DFT results

When an As atom occupying a Si lattice site (As_Si) (next to 4 Co) in NiCo3Si8 in Pmmm (substitution level 1/16) is calculated with DFT-PBE, the substitution energy is 0.89 eV.